Relaxed structures from a DFT study of Ga on W's site at the 1/2⟨111⟩ edge dislocation in W (Im-3m)

They can include metastable forms and reference structures, such as a clean host or a free molecule. Learned potentials proposed many of the starting structures, and made any amorphous part.

The defect in the dipole's cell (GaW608), relaxed in PBEsol with the first 428 atoms held:
609
Lattice="39.8148 0 0 0.4843 31.2347 -2.5757 0 0 7.7272" pbc="T T T"
W 19.298 15.622 -1.289
W 0.711 15.689 -1.291
W 3.355 15.82 -1.294
W 16.659 15.759 -1.286
W 6.01 15.929 -1.294
W 14.012 15.882 -1.284
W 8.679 15.984 -1.291
W 11.351 15.967 -1.287
W 3.272 20.339 -1.292
W 16.762 20.297 -1.286
W 5.967 20.417 -1.292
W 11.377 20.444 -1.288
W 14.076 20.389 -1.286
W 8.672 20.455 -1.29
W 3.152 24.807 -1.289
W 16.925 24.777 -1.291
W 5.909 24.88 -1.291
W 8.663 24.918 -1.29
W 11.415 24.911 -1.289
W 14.168 24.861 -1.289
W 19.92 29.047 -1.291
W 40.011 29.091 -1.287
W 3.028 29.21 -1.289
W 17.08 29.177 -1.29
W 5.849 29.31 -1.29
W 14.257 29.289 -1.29
W 8.653 29.368 -1.291
W 11.45 29.361 -1.29
W 5.374 9.097 -0.057
W 7.901 9.272 -0.063
W 0.574 0.068 -0.001
W 17.627 0.074 -0.002
W 3.426 0.197 -0.001
W 14.772 0.211 -0.003
W 6.273 0.311 -0.003
W 11.928 0.324 0
W 9.102 0.365 -0.002
W 26.237 4.12 -0.001
W 29.012 4.095 0
W 31.789 4.123 0.001
W 23.455 4.192 0
W 34.573 4.195 0
W 20.657 4.295 0.002
W 37.372 4.295 -0.003
W 0.37 4.408 -0.006
W 17.84 4.415 0.005
W 3.21 4.536 -0.01
W 14.991 4.553 0.006
W 6.105 4.687 -0.01
W 12.079 4.715 -0.001
W 9.093 4.819 0
W 23.569 8.638 -0.002
W 26.292 8.576 -0.002
W 29.019 8.553 -0.001
W 31.748 8.574 0.001
W 34.474 8.634 0.002
W 20.855 8.729 0.001
W 37.193 8.722 -0.002
W 18.154 8.838 0.008
W 39.901 8.827 -0.008
W 2.76 8.949 -0.023
W 15.489 8.968 0.026
W 10.375 9.293 0.041
W 37.052 13.234 0.002
W 21.007 13.252 -0.003
W 18.364 13.384 -0.001
W 39.701 13.363 0
W 2.523 13.502 -0.004
W 15.731 13.528 0.002
W 5.157 13.643 -0.005
W 7.801 13.742 -0.004
W 13.098 13.666 0.002
W 10.452 13.753 0
W 18.472 17.949 0.001
W 2.43 18.047 -0.005
W 5.097 18.148 -0.005
W 15.82 18.071 0.002
W 7.779 18.21 -0.003
W 10.468 18.217 0
W 13.151 18.166 0.002
W 18.644 22.481 -0.005
W 2.308 22.552 -0.002
W 5.031 22.632 -0.004
W 15.933 22.578 -0.001
W 7.758 22.681 -0.003
W 10.486 22.687 -0.001
W 13.212 22.651 0
W 18.875 26.91 -0.005
W 2.158 26.983 0
W 16.072 27.02 -0.002
W 4.952 27.076 -0.002
W 7.733 27.134 -0.003
W 10.508 27.145 -0.002
W 13.285 27.104 -0.001
W 21.919 31.124 0
W 36.119 31.087 -0.002
W 38.972 31.217 -0.001
W 12.895 9.13 0.063
W 7.845 6.914 1.249
W 25.276 1.925 1.288
W 28.078 1.872 1.288
W 30.875 1.887 1.288
W 22.458 2.027 1.288
W 33.685 1.962 1.288
W 36.509 2.071 1.286
W 19.623 2.152 1.289
W 39.346 2.193 1.285
W 2.385 2.325 1.284
W 16.77 2.29 1.288
W 13.895 2.44 1.286
W 5.261 2.468 1.286
W 8.141 2.579 1.282
W 11.014 2.568 1.288
W 28.098 6.325 1.287
W 30.85 6.332 1.288
W 22.591 6.436 1.289
W 25.346 6.362 1.287
W 33.605 6.383 1.288
W 19.829 6.534 1.292
W 36.365 6.465 1.286
W 17.058 6.646 1.3
W 39.13 6.564 1.281
W 2.091 6.674 1.271
W 4.908 6.789 1.259
W 14.248 6.765 1.31
W 11.331 6.902 1.325
W 25.418 10.831 1.284
W 28.12 10.79 1.286
W 30.826 10.796 1.288
W 33.528 10.847 1.29
W 22.728 10.913 1.284
W 36.219 10.936 1.29
W 20.054 11.022 1.287
W 38.894 11.047 1.287
W 17.401 11.149 1.293
W 1.731 11.175 1.279
W 4.355 11.326 1.27
W 14.775 11.3 1.302
W 6.958 11.479 1.267
W 9.565 11.543 1.288
W 12.173 11.461 1.306
W 20.178 15.576 1.285
W 1.592 15.734 1.284
W 17.539 15.714 1.289
W 14.896 15.844 1.292
W 4.239 15.86 1.281
W 12.24 15.945 1.29
W 6.899 15.955 1.283
W 9.57 15.986 1.287
W 1.483 20.271 1.284
W 17.653 20.261 1.288
W 4.169 20.369 1.283
W 6.868 20.435 1.285
W 12.278 20.431 1.289
W 14.973 20.361 1.29
W 9.574 20.457 1.287
W 1.309 24.746 1.289
W 17.845 24.745 1.283
W 4.072 24.835 1.286
W 15.086 24.836 1.286
W 6.828 24.898 1.285
W 9.58 24.921 1.286
W 12.332 24.899 1.287
W 20.871 29.001 1.285
W 1.141 29.131 1.288
W 18.025 29.135 1.285
W 3.97 29.246 1.286
W 6.786 29.336 1.285
W 12.383 29.343 1.285
W 15.196 29.255 1.286
W 9.586 29.374 1.285
W 3.644 8.994 2.544
W 6.228 9.16 2.504
W 8.746 9.3 2.54
W 18.579 0.028 2.575
W 1.525 0.112 2.575
W 4.377 0.238 2.574
W 15.724 0.166 2.573
W 7.218 0.338 2.571
W 12.874 0.291 2.574
W 10.042 0.362 2.574
W 27.163 4.106 2.575
W 29.937 4.099 2.576
W 32.716 4.143 2.576
W 24.384 4.164 2.575
W 35.505 4.226 2.575
W 21.591 4.258 2.577
W 38.308 4.331 2.572
W 1.313 4.449 2.568
W 18.781 4.373 2.579
W 15.946 4.505 2.583
W 4.167 4.583 2.566
W 7.089 4.737 2.574
W 13.058 4.661 2.581
W 10.076 4.81 2.566
W 24.476 8.614 2.573
W 27.2 8.563 2.574
W 29.928 8.555 2.576
W 32.656 8.59 2.577
W 21.758 8.696 2.575
W 35.381 8.661 2.577
W 19.052 8.8 2.581
W 38.098 8.755 2.572
W 0.982 8.865 2.564
W 16.375 8.921 2.593
W 13.754 9.07 2.625
W 11.222 9.255 2.642
W 21.891 13.211 2.572
W 19.244 13.339 2.574
W 37.936 13.276 2.577
W 0.766 13.408 2.574
W 16.608 13.479 2.577
W 3.401 13.55 2.571
W 13.976 13.623 2.578
W 6.037 13.683 2.571
W 11.336 13.732 2.577
W 8.685 13.758 2.573
W 19.353 17.905 2.576
W 0.66 17.966 2.572
W 16.705 18.033 2.577
W 3.317 18.084 2.57
W 14.043 18.138 2.578
W 5.99 18.174 2.571
W 8.675 18.219 2.573
W 11.364 18.205 2.576
W 16.838 22.548 2.574
W 3.215 22.581 2.572
W 14.12 22.63 2.576
W 5.939 22.653 2.572
W 8.667 22.688 2.573
W 11.395 22.68 2.575
W 19.814 26.871 2.57
W 40.102 26.911 2.577
W 3.09 27.016 2.574
W 17.005 26.986 2.572
W 5.88 27.1 2.573
W 8.658 27.144 2.573
W 11.433 27.137 2.574
W 14.212 27.08 2.574
W 22.871 31.078 2.576
W 37.07 31.13 2.574
W 20.015 31.216 2.575
W 3.022 6.712 3.841
W 5.87 6.835 3.829
W 5.223 11.382 3.842
W 7.826 11.514 3.846
W 26.212 1.9 3.864
W 29.01 1.869 3.864
W 31.81 1.906 3.864
W 23.399 1.989 3.863
W 34.625 1.996 3.863
W 20.57 2.109 3.864
W 37.454 2.111 3.861
W 0.48 2.236 3.86
W 17.724 2.243 3.864
W 3.342 2.372 3.86
W 14.856 2.39 3.862
W 6.223 2.512 3.862
W 11.973 2.532 3.86
W 9.099 2.584 3.859
W 26.263 6.345 3.862
W 29.015 6.322 3.863
W 31.768 6.345 3.864
W 23.51 6.408 3.863
W 34.524 6.407 3.863
W 20.75 6.499 3.866
W 37.286 6.497 3.86
W 0.238 6.599 3.854
W 17.984 6.607 3.872
W 15.193 6.724 3.884
W 8.96 6.919 3.85
W 12.319 6.864 3.899
W 26.318 10.813 3.861
W 29.022 10.786 3.862
W 31.728 10.808 3.864
W 23.624 10.882 3.859
W 34.427 10.874 3.866
W 20.943 10.983 3.861
W 37.113 10.971 3.865
W 18.283 11.105 3.866
W 39.78 11.088 3.86
W 2.609 11.222 3.852
W 15.648 11.246 3.874
W 13.041 11.413 3.883
W 10.437 11.53 3.874
W 21.058 15.53 3.86
W 39.646 15.643 3.862
W 18.419 15.668 3.863
W 2.473 15.778 3.858
W 15.778 15.802 3.867
W 5.124 15.897 3.857
W 13.127 15.916 3.867
W 7.788 15.974 3.86
W 10.46 15.981 3.864
W 18.542 20.222 3.863
W 2.377 20.306 3.859
W 15.868 20.331 3.865
W 5.068 20.395 3.859
W 7.77 20.447 3.861
W 13.178 20.412 3.865
W 10.476 20.453 3.863
W 18.767 24.71 3.857
W 2.231 24.778 3.863
W 16.005 24.808 3.861
W 4.99 24.859 3.861
W 7.746 24.911 3.861
W 10.498 24.919 3.862
W 13.25 24.882 3.862
W 39.063 29.049 3.864
W 18.971 29.092 3.86
W 2.086 29.171 3.863
W 16.137 29.217 3.861
W 4.91 29.28 3.861
W 13.319 29.319 3.861
W 7.72 29.356 3.861
W 10.518 29.371 3.861
W 16.676 0.12 5.149
W 5.325 0.277 5.149
W 13.822 0.253 5.149
W 8.161 0.356 5.148
W 36.438 4.259 5.149
W 39.246 4.369 5.146
W 2.259 4.491 5.142
W 5.133 4.634 5.141
W 11.078 4.768 5.137
W 25.384 8.593 5.149
W 39.001 8.79 5.146
W 1.873 8.905 5.135
W 4.513 9.043 5.108
W 7.064 9.223 5.073
W 22.777 13.173 5.147
W 20.125 13.295 5.148
W 1.645 13.455 5.149
W 4.278 13.598 5.146
W 6.918 13.717 5.147
W 1.544 18.008 5.147
W 4.206 18.118 5.146
W 6.884 18.195 5.147
W 17.742 22.515 5.148
W 4.122 22.608 5.147
W 6.848 22.669 5.148
W 17.939 26.949 5.147
W 6.806 27.119 5.148
W 9.583 27.148 5.149
W 15.141 27.052 5.149
W 39.438 0.025 5.15
W 2.475 0.155 5.151
W 10.984 0.347 5.151
W 25.311 4.14 5.151
W 28.088 4.098 5.151
W 30.863 4.108 5.152
W 22.524 4.224 5.152
W 33.644 4.167 5.151
W 19.72 4.334 5.154
W 16.896 4.459 5.158
W 14.028 4.606 5.156
W 8.095 4.783 5.159
W 28.11 8.556 5.15
W 30.838 8.562 5.152
W 33.565 8.611 5.153
W 22.663 8.666 5.15
W 36.287 8.69 5.151
W 19.952 8.763 5.154
W 17.263 8.878 5.163
W 14.616 9.017 5.187
W 12.057 9.2 5.225
W 9.556 9.3 5.156
W 38.819 13.319 5.152
W 17.486 13.431 5.151
W 14.854 13.577 5.154
W 12.218 13.703 5.154
W 9.568 13.762 5.15
W 17.589 17.992 5.153
W 14.932 18.106 5.154
W 9.572 18.221 5.15
W 12.259 18.189 5.153
W 1.403 22.52 5.151
W 15.027 22.606 5.151
W 9.577 22.69 5.15
W 12.304 22.668 5.151
W 1.223 26.947 5.152
W 4.022 27.047 5.15
W 12.358 27.123 5.15
W 20.968 31.17 5.151
W 38.021 31.173 5.15
W 27.145 1.883 6.44
W 29.943 1.875 6.44
W 32.746 1.932 6.439
W 24.338 1.955 6.439
W 35.567 2.032 6.438
W 21.515 2.067 6.44
W 18.675 2.197 6.44
W 38.399 2.151 6.436
W 1.431 2.28 6.436
W 15.814 2.339 6.439
W 4.301 2.42 6.437
W 12.933 2.49 6.436
W 7.182 2.55 6.436
W 10.057 2.582 6.439
W 27.181 6.332 6.438
W 29.933 6.325 6.439
W 24.428 6.383 6.439
W 32.686 6.362 6.44
W 35.444 6.435 6.438
W 21.671 6.467 6.441
W 38.208 6.53 6.435
W 1.163 6.636 6.426
W 18.907 6.569 6.446
W 3.961 6.749 6.413
W 6.849 6.882 6.393
W 27.219 10.799 6.437
W 29.924 10.788 6.439
W 32.629 10.825 6.441
W 21.835 10.947 6.436
W 24.52 10.855 6.435
W 35.324 10.903 6.442
W 38.005 11.008 6.439
W 0.849 11.131 6.433
W 19.167 11.063 6.44
W 16.523 11.196 6.447
W 3.483 11.273 6.424
W 6.089 11.435 6.417
W 8.694 11.537 6.429
W 16.128 6.685 6.456
W 13.293 6.811 6.466
W 10.273 6.922 6.451
W 13.906 11.357 6.457
W 11.304 11.501 6.455
W 29.911 19.701 -1.283
W 27.305 19.759 -1.312
W 32.519 19.798 -1.264
W 24.705 19.9 -1.311
W 35.12 19.964 -1.272
W 22.084 20.053 -1.299
W 37.75 20.111 -1.282
W 0.592 20.234 -1.29
W 19.433 20.182 -1.291
W 28.271 24.315 -1.324
W 25.296 24.441 -1.319
W 34.615 24.489 -1.261
W 22.467 24.559 -1.308
W 37.426 24.606 -1.275
W 0.386 24.713 -1.285
W 19.689 24.673 -1.296
W 28.534 28.658 -1.29
W 31.399 28.678 -1.284
W 25.657 28.762 -1.287
W 34.28 28.811 -1.288
W 22.778 28.907 -1.29
W 37.157 28.959 -1.287
W 31.708 24.343 -1.247
W 26.573 22.058 -0.091
W 29.024 13.024 -0.001
W 31.712 13.047 0.001
W 23.665 13.14 -0.005
W 26.337 13.058 -0.004
W 34.39 13.122 0.004
W 29.029 17.484 -0.003
W 31.682 17.522 0.004
W 26.389 17.555 -0.006
W 34.321 17.641 0.005
W 23.749 17.676 -0.007
W 21.116 17.817 -0.002
W 36.954 17.785 0.003
W 39.594 17.922 -0.002
W 29.077 21.951 -0.014
W 24 22.235 -0.037
W 34.092 22.191 0.047
W 36.724 22.337 0.021
W 21.342 22.367 -0.016
W 39.411 22.453 0.003
W 30.471 26.428 0.002
W 27.501 26.482 0.004
W 24.559 26.645 -0.008
W 33.439 26.595 0.007
W 36.325 26.747 0.008
W 21.696 26.786 -0.009
W 39.161 26.873 0.003
W 27.611 30.897 -0.001
W 30.434 30.882 0.001
W 24.77 30.994 0
W 33.265 30.959 0.002
W 31.549 21.997 0.103
W 26.271 24.395 1.247
W 25.471 15.334 1.282
W 28.136 15.265 1.283
W 30.808 15.269 1.289
W 33.472 15.344 1.291
W 22.82 15.447 1.283
W 36.124 15.463 1.291
W 38.766 15.598 1.287
W 28.187 19.731 1.278
W 30.784 19.716 1.299
W 25.573 19.846 1.262
W 33.384 19.852 1.313
W 22.961 20.008 1.273
W 35.992 20.018 1.301
W 20.318 20.14 1.282
W 38.634 20.154 1.291
W 29.434 24.276 1.299
W 32.703 24.392 1.324
W 23.402 24.521 1.264
W 35.563 24.529 1.31
W 20.613 24.637 1.276
W 38.355 24.644 1.297
W 29.489 28.65 1.288
W 26.616 28.719 1.288
W 32.359 28.716 1.29
W 23.734 28.859 1.286
W 35.243 28.863 1.289
W 38.11 29.004 1.289
W 27.419 22.023 2.479
W 24.874 22.185 2.524
W 27.231 13.041 2.573
W 29.92 13.025 2.575
W 24.554 13.109 2.571
W 32.606 13.068 2.578
W 35.279 13.157 2.579
W 27.263 17.515 2.569
W 29.915 17.48 2.576
W 24.626 17.632 2.568
W 32.565 17.552 2.582
W 35.198 17.689 2.581
W 21.993 17.77 2.572
W 37.832 17.832 2.576
Ga 29.898 21.931 2.618
W 34.955 22.243 2.612
W 22.232 22.326 2.555
W 19.549 22.443 2.568
W 37.617 22.377 2.587
W 0.497 22.487 2.578
W 28.49 26.438 2.585
W 31.468 26.475 2.575
W 25.525 26.595 2.565
W 34.406 26.648 2.583
W 22.645 26.741 2.566
W 37.275 26.791 2.582
W 28.553 30.882 2.575
W 31.374 30.899 2.579
W 25.719 30.955 2.576
W 34.213 30.998 2.576
W 32.385 22.08 2.664
W 26.438 19.8 3.834
W 23.835 19.957 3.844
W 27.222 24.356 3.824
W 24.339 24.482 3.834
W 21.536 24.598 3.848
W 26.359 15.306 3.859
W 29.027 15.259 3.862
W 31.698 15.286 3.867
W 23.702 15.406 3.858
W 34.359 15.38 3.868
W 37.005 15.507 3.866
W 29.037 19.696 3.857
W 31.634 19.769 3.872
W 34.249 19.907 3.884
W 21.201 20.097 3.855
W 36.868 20.067 3.871
W 39.52 20.194 3.864
W 30.656 24.27 3.876
W 33.665 24.445 3.896
W 36.495 24.567 3.88
W 39.278 24.68 3.87
W 27.576 28.679 3.862
W 30.445 28.656 3.869
W 24.694 28.811 3.863
W 33.32 28.763 3.865
W 36.201 28.912 3.864
W 21.821 28.955 3.861
W 28.127 13.029 5.149
W 25.444 13.079 5.146
W 28.148 17.497 5.147
W 25.506 17.591 5.144
W 22.871 17.723 5.145
W 28.259 21.96 5.055
W 25.731 22.131 5.085
W 23.122 22.282 5.12
W 20.447 22.405 5.142
W 29.48 26.41 5.149
W 26.497 26.545 5.149
W 23.598 26.696 5.141
W 20.753 26.829 5.144
W 30.815 13.033 5.152
W 33.498 13.093 5.154
W 36.166 13.194 5.154
W 30.801 17.498 5.155
W 33.438 17.601 5.154
W 36.076 17.736 5.155
W 20.236 17.861 5.15
W 38.711 17.878 5.15
W 30.724 21.952 5.222
W 33.235 22.129 5.221
W 35.838 22.292 5.175
W 38.511 22.416 5.16
W 32.45 26.527 5.155
W 35.369 26.7 5.159
W 38.219 26.833 5.156
W 26.665 30.923 5.15
W 29.491 30.875 5.152
W 32.318 30.925 5.154
W 23.82 31.036 5.152
W 35.164 31.04 5.151
W 27.244 15.279 6.435
W 29.918 15.261 6.439
W 32.588 15.31 6.442
W 24.585 15.368 6.433
W 35.242 15.42 6.443
W 21.939 15.488 6.435
W 37.886 15.552 6.441
